First-principles data

formula, space group, case, method, remark, result, lab value
HfSb (hafnium antimonide), "P2_13, cubic", -, r2SCAN meta-GGA, -, lattice constant a 5.611 Å, a = 5.59 Å (FeSi type (B20))
β-Ga2O3 (C2/m) with F on 2.78% of the O sites (1.6×10²¹ cm⁻³), -, "periodic array of neutral dopants, site beside 3 Ga (1 of them tetrahedral), at the undoped r2SCAN lattice, site symmetry m, no spin-orbit coupling", LAK on r2SCAN geometries, "the same calculation in HSE06 missed its lab check; another form is close in energy, and other methods may prefer it", Fermi level position above the VBM 4.476 eV; increase in the optical absorption threshold energy 1.244 eV; electron optical effective mass 0.486 m0; intraband plasma frequency 2.12 eV, -
gaseous Rh(acac)(chd), -, "name: (acetylacetonato)(1,3-cyclohexadiene)rhodium", PBE0-D3(BJ)//ωB97X-D3(BJ), not checked against measurements, vertical ionization energy 7.13 eV; AIE 6.89 eV; adiabatic electron affinity (AEA) 0.14 eV; anion vertical electron detachment energy (VEDE) 0.82 eV, -
gas-phase dissociative ionization e⁻ + Ti(tBu)Cl3 → Ti(tBu)Cl2⁺ + Cl + 2 e⁻, -, -, PBE0-D3(BJ)//ωB97X-D3(BJ), not checked against measurements, reaction threshold energy from thermochemistry at 0 K 11.30 eV, -
beta-Si3N4, P63/m, "Sb on N's site, on the N site with 3 Si neighbours at a mean 1.74 Å, net spin 1 μB at charge -3 and 0 μB at charge -4", HISS, it has rearranged away from the named sites; one charge is never the lowest (negative U); an unsure charge correction, generalised configuration coordinate offset ΔQ between the -3 and -4 charge states 3.88 amu^½ Å; largest single-atom relaxation between charge states -3 and -4 0.29 Å, -
"monoclinic (P21/c) ZrO2 with La on 6.25% of the cation sites, Ce on 3.12% of the cation sites and compensating vacancies on 1.56% of the O sites", -, "stress-free, one quasi-random Zr29La2CeO63 cell", DFT-LDA, not checked against measurements, E − E_Pca2_1 -9.6 meV per formula unit, -
a-InGaZnO (In:Ga:Zn = 3:1:1) with one O atom replaced by N, -, "O site, first coordination shell in the undefected structure: 2 Ga (1.85, 1.95 Å) + 1 In (2.16 Å)", HSE06 hybrid DFT, "a learned potential made the glass; not checked against measurements, and a related check on crystals missed; the RPA puts such levels lower in energy; one site in one model", charge-state transition level (-1/+1) under the CBM -0.14 eV, -
Te⁻ + CF3 channel in DEA to Te(CF3) in the gas phase, -, -, r2SCAN-D4//ωB97X-D3(BJ), not checked against measurements, reaction threshold energy from thermochemistry at 0 K 0.13 eV, -
antiparallel ZrSe2 homobilayer switching from AbC AcB to AbC BaC stacking by interlayer sliding, -, "out-of-plane pressure of 1 GPa, stacking labeled bottom to top, anions in uppercase", DFT-LDA, "not checked against measurements; rough, as the gap is nearly or fully closed", change in the electrostatic potential step (top vacuum minus bottom vacuum) -259.3 mV; half the magnitude of the change in 2D out-of-plane polarization on switching 1.148 pC/m; energy barrier for interlayer sliding 17.74 meV per unit cell; areal sliding energy barrier 1.489 meV/Å²; theoretical shear strength for interlayer slip 351 MPa, -
free-standing (100) slab of antipolar orthorhombic (Pbca) HfO2 with 6 cation layers, -, "10.0 × 5.2 × 5.0 Å cell setting, +3% equibiaxial strain, adsorbate-free", PBEsol on r2SCAN+rVV10 geometries, not checked against measurements; it may have no barrier to the lower form; only metastable, "γ_surf (mean of both faces, relative to the equally strained crystal) 1.7 J m⁻²; energy difference ΔE relative to the undeformed monoclinic (P21/c) bulk crystal 625.6 meV per cation; magnitude of the vacuum-level offset between the two faces 0.00 eV", -
SiGe (space group F-43m) doped with 2.2×10²⁰ cm⁻³ Al occupying 0.926% of the Ge sublattice, -, "ordered-alloy model without spin-orbit coupling, periodic arrangement of neutral dopant atoms, undoped bulk r2SCAN cell dimensions", LAK on r2SCAN geometries, the same calculation in HSE06 missed its lab check, hole optical effective mass 0.310 m0; intraband plasma frequency 0.983 eV, -
NiAl(110) (clean surface), -, "surface Al atom (bonded to 6 Ni and 4 Al, and to O and C of the adsorbate; 0.1 Å above the adsorbate-free surface's top heavy atom) beside reacted Cr(CO)6 (split into C5CrO5 (on Al and Ni) and CO (on Ni)), adsorbed at a surface density of 1.08 × 10¹⁴ per cm²", PBEsol ΔSCF on r2SCAN+rVV10 geometries, "its lab check passed, but had no case like this; its calibration, in a metal, may not carry over; other products may be lower", binding energy Eb of the aluminum 2p3/2 level with respect to the Fermi energy after calibration to one experimental line 72.99 eV, -
amorphous In-Ga-Zn oxide (In:Ga:Zn = 1:1:2), -, "H atom (neighbours Zn at 1.76 Å (which has 4 O); nearest O at 2.31 and 2.54 Å) with the most spin in its sphere at interstitial H (charge 0; as H on metal; nearest metals Zn at 1.8 Å, Zn at 2.4 Å, Zn at 2.4 Å, Zn at 2.7 Å and Zn at 3.1 Å)", LAK on r2SCAN geometries, a learned potential made the glass; this form is never the stable one in HSE06, A_iso(¹H) 946 MHz; ¹H A-tensor principal value (smallest by absolute value) 944 MHz; intermediate-magnitude principal value of the ¹H hyperfine tensor 946 MHz; ¹H HFCC (largest-magnitude principal component) 947 MHz, -
C on Si's site near the interface of SiO2 on the polar faces of 4H-SiC, -, "3.2 Å into the 4H-SiC from interface 1, the Si face, (0001), of 4H-SiC against SiO2", HISS, one site in one model; one charge is only metastable; the same calculation in HSE06 missed its lab check, position of the +1/0 charge transition level relative to the valence-band maximum of 4H-SiC -0.03 eV; position of the 0/-1 charge transition level relative to the valence-band maximum of 4H-SiC 3.76 eV, -
bare rutile TiO2(110), -, "etch step *Ti + *OH + HCl(g) → *Ti-Cl + H2O(g) (HCl turning OH into H2O; once the site has reacted with 1 HCl), 1.15 nm² cell", ωB97M-V//r2SCAN+rVV10, not checked against measurements; a better way to the gas may need less; no saddle was found; sensitive to the slab's thickness, overall barrier including desorption (largest rise from any state to a later one) 1.95 eV, -
germanium (Ge), "Fd-3m, cubic", "Ge-site Sb at a perfect (undissociated) screw dislocation, Burgers vector 1/2⟨110⟩, line along ⟨110⟩, core structure: glide set, reconstructed with a double period, one defect per 16.1 Å of line", r2SCAN meta-GGA, this method missed its lab check in Si, "segregation energy to the dislocation with EF at VBM + 0.05 eV, sign chosen so that positive means attraction 0.25 eV; segregation energy to the dislocation with EF at VBM + 0.15 eV, sign chosen so that positive means attraction 0.25 eV", -